Task: estimate the HSE06 result for As substituting for P (next to 3 Mn and 6 Rh) in MnRhP in P-62m (1 in 9).
Answer: density of states within about 0.4 eV of the Fermi level 0.375 states/eV per atom, spin polarisation near the Fermi level -12.85 %, net spin moment of the cell 31.67 μB and largest spin moment on one atom 4.065 μB

Q: What does BLYP give for Al1 Ba1 Ge1 Hg1 Zn1 in C2, monoclinic?
A: The density of states within about 0.4 eV of the Fermi level is 0.312 states/eV per atom.

Task: estimate the GGA-PBEsol result for Au1 Ca4 Ga3 in Pmm2, orthorhombic.
Answer: density of states within about 0.4 eV of the Fermi level 0.644 states/eV per atom

Task: estimate the r2SCAN+rVV10 result for a substitutional Pb impurity at the In site (Pb_{In}) in Au2 In1 Sr1 in R-3m, rhombohedral (1 out of 8).
Answer: density of states within about 0.4 eV of the Fermi level 0.437 states/eV per atom

Q: What does HSE06 give for Bi2 In1 Se4 in Pbam, orthorhombic?
A: The density of states within about 0.4 eV of the Fermi level is 0.237 states/eV per atom.

Q: What does SCAN+rVV10 give for a neutral Ni-on-Al antisite (next to 2 Al, 8 Cu and 2 Ti) in TiNiCu4Al2 in Pmmm (32-atom cell)?
A: The density of states within about 0.4 eV of the Fermi level is 0.575 states/eV per atom.

Q: What does TM give for a neutral H interstitial in TaRuRh2 in P4/mmm (32-atom cell)?
A: The density of states within about 0.4 eV of the Fermi level is 0.703 states/eV per atom.

Q: What does HISS give for Al1 Cu2 Pt1 in I-4m2, tetragonal?
A: The density of states within about 0.4 eV of the Fermi level is 0.259 states/eV per atom.